Simulation summary

BrCl5Cr2, ultrathin sheet by PBEsol -> formation energy from the elements -1.14 eV atom⁻¹
Al4BaSi4Zr (No. 10) by MACE-MPA-0 (machine-learned potential) -> formation energy from the elements -0.20 eV atom⁻¹
alpha-Cl2Mg, ultrathin sheet, layer number N = 1 by revPBE+D3(BJ) (remark: doubtful: it includes the strain energy of another functional's geometry) -> formation energy from the elements -1.96 eV atom⁻¹
Ge3Sn2 (No. 12) by PBE -> formation energy from the elements 0.03 eV atom⁻¹
CsO8Rb2Ta (No. 121) by MACE-MPA-0 (machine-learned potential) -> formation energy from the elements -1.61 eV atom⁻¹
MgNa2SSe (No. 24) by MACE-MPA-0 (machine-learned potential) -> formation energy from the elements -1.11 eV atom⁻¹
K2NiF4-type O4Sr2V by r2SCAN (remark: doubtful: it includes the strain energy of another functional's geometry) -> formation energy from the elements -3.04 eV atom⁻¹
Bi3Sb3Se4Te5 (No. 8) by optB88-vdW (remark: doubtful: it includes the strain energy of another functional's geometry) -> formation energy from the elements -0.22 eV atom⁻¹